At the LAK on r²SCAN geometries level, an O atom (bonded to 3 In and 1 Zn; 2.81 Å from the defect) at interstitial H (charge -1; as a hydroxyl; nearest metals Ga at 2.4 Å, Ga at 2.5 Å, In at 2.6 Å, Zn at 3.0 Å and In at 3.1 Å) in amorphous phase of In-Ga-Zn-O with 5:1:3 cation stoichiometry (remark: such values missed their lab check; a learned potential made the glass; it may ionize in a larger cell; metals trap two of the electrons, and in HSE06 such forms are almost never as stable as charge +1; includes a lasting rearrangement of the glass) shows a ¹⁷O C_Q of 2.36 MHz.
At the B2GP-PLYP-D3(BJ)//ωB97X-D3(BJ) level, CClBr2⁺ formation from gas-phase CHClBr2 (e⁻ + CHClBr2 → CClBr2⁺ + H + 2e⁻) (remark: this method's mean absolute error is over its lab check's limit) shows a thermochemical threshold at 0 K of 11.69 eV.
According to DFT (r2SCAN), a Zn atom (neighbours O at 1.91, 1.99 and 2.06 Å; H at 1.69 Å; nearest metal Zn at 2.89 Å; 1.69 Å from the defect) at an O vacancy holding one H (charge +1; as H on metal; the missing O was bonded to 1 In and 3 Zn; nearest metals Zn at 1.7 Å, Zn at 1.9 Å, In at 2.2 Å, Zn at 2.5 Å and Ga at 3.6 Å) in amorphous phase of In-Ga-Zn-O with 1:1:4 cation stoichiometry (remark: not checked against measurements; a learned potential made the glass; without the cell's charged background, about 0.2 eV higher per unit of positive charge; with the core hole its sign may differ) has an initial-state Zn 1s core-level shift (CLS) from the mean Zn binding energy in the defect-free film of 0.98 eV and a Zn 1s binding energy shift in the initial-state approximation, relative to the same atom without the defect of 1.01 eV.
At the transition-state theory on optB88-vdW//r²SCAN+rVV10 level, the reaction O-H* + Ru(EtCp)(NC4H4) → O-Ru(EtCp)* + pyrrole (Ru(EtCp)(NC4H4) = (ethylcyclopentadienyl)(pyrrolyl)ruthenium) on hydroxylated (-111) surface of monoclinic ZrO2, with 4.5 bridging OH groups per nm² (1.33 nm² cell, gas at 10 Pa) (remark: not checked against measurements) shows an E_a for desorption of the gaseous product (Arrhenius, 250 °C) of 1.05 eV and a log10 of the rate coefficient for desorption of the gaseous product in s⁻¹ at 250 °C of 6.5.
According to PBE0-D3(BJ)//ωB97X-D3(BJ), the gas-phase dissociative electron attachment e⁻ + Hacac → CH3C(CH)OH + CH3CO⁻ (parent molecule: acetylacetone (enol)) (remark: not checked against measurements) has a thermochemical threshold at 0 K of 4.49 eV.
According to optB88-vdW//r²SCAN+rVV10, the reaction O-H* + MoOCl4 → O-MoOCl3* + HCl on α-cristobalite SiO2(101) with 4.9 Q³ silanols per nm² (1.63 nm² cell) (remark: not checked against measurements) has a reaction energy before product desorption, relative to the separated reactants of -0.78 eV, a ΔE_rxn (separated reactants → separated products) of -0.30 eV and a by-product desorption energy of 0.48 eV.
At the HSE06 ΔSCF level, a Si atom (bonded to 4 Si at 2.35 to 2.57 Å; 2.1 Å from the defect's centre; 7.7 Å into the Si from the interface) at a Si vacancy (charge -2; 8.8 Å into the Si from the interface) in a stack of SiO2 on Si(001) (model 3) (remark: atoms' shifts narrowly missed their lab check; one small model of the interface; the carrier is trapped on other atoms nearby; the frozen core made Si's shifts 12% too large in test molecules) shows a ΔE_B(Si 2p) relative to the same atom in the defect-free system of -0.88 eV.
According to transition-state theory on rev-vdW-DF2//r²SCAN+rVV10, the etch step *AuF2 + *F → AuF3(g) (the Au is an adatom, and takes F from the terrace) on Au(111) with 7.7×10¹⁴ F/cm² on its terrace (1.16 nm² cell) (remark: not checked against measurements; a higher saddle may lie on the way; a lower path may exist; a structure isn't fully relaxed; the products lie above the transition state) has a log10[k(25 °C)/s⁻¹] for crossing the barrier of 1.1, a log10[k(250 °C)/s⁻¹] for crossing the barrier of 5.9 and a log10[k(600 °C)/s⁻¹] for crossing the barrier of 8.4.
At the DFT-PBEsol level, wurtzite GaN with Mg on 4.17% of the cation sites and Ti on 4.17% of the cation sites (stress-free, one quasi-random Ga44Mg2Ti2N48 cell, uniform polarization reversal through the layered hexagonal structure) (remark: not checked against measurements) shows a transition-state energy for polarization switching, relative to the initial polar state of 402.9 meV per formula unit, an energy of the switched state referenced to the as-built state, dopants staying on the same sites of 0.8 meV per formula unit and a half of the polarisation reversal 2P_s along the c-axis of 132.4 μC/cm².
At the DD-r²SCAN level, gallium-site gold (Au_Ga) in wurtzite GaN (net spin 2 μB at charge 0 and 1 μB at charge -1) shows a mass-weighted displacement ΔQ between charge states 0 and -1 of 2.69 amu^½ Å and a maximum atomic displacement between charge states 0 and -1 of 0.16 Å.
According to r²SCAN + SOC, tetragonal platinum mercury phosphide Pt5HgP (space group P4/mmm) (r2SCAN structure) has a ballistic-limit conductance per cross-sectional area, current crossing the (001) plane of 0.375 ×10¹⁵ S/m², a ballistic-limit conductance per cross-sectional area, current crossing the (100) plane of 0.445 ×10¹⁵ S/m², a ballistic-limit conductance per cross-sectional area, current crossing the (110) plane of 0.443 ×10¹⁵ S/m², a ballistic-limit conductance per cross-sectional area, current crossing the (101) plane of 0.441 ×10¹⁵ S/m² and a ballistic-limit conductance per cross-sectional area, current crossing the (111) plane of 0.446 ×10¹⁵ S/m².
At the r²SCAN with a full core hole level, an O atom (neighbours Ga at 1.87 Å (which has 5 O), Ga at 1.88 Å (5 O), In at 2.35 Å (6 O)) in amorphous oxide of In and Ga in the atomic ratio 3:1 (defect-free, quenched sample 1, 1 eV broadening, energy scale calibrated to ZnO's measured peak) (remark: such values missed their lab check; a learned potential made the glass) shows an E_onset (O K-edge, σ = 0.25 Mb) of 532.17 eV, an O K-edge XAS centroid (528–548 eV) of 538.85 eV, an O K-edge XANES peak energy (peak 1 of 4) of 534.0 eV, a hν at the 2nd of 4 O K-edge absorption maxima of 538.0 eV, an energy position of peak 3 of 4 in the O K-edge absorption spectrum of 540.3 eV and a 4th peak energy in O K-XANES (of 4 peaks) of 545.1 eV.